Calculated properties

HSE06 run on Ca2SiTe3Se (Amm2) (remark: doubtful: it includes the strain energy of another functional's geometry) finished: formation energy = -0.95 eV per atom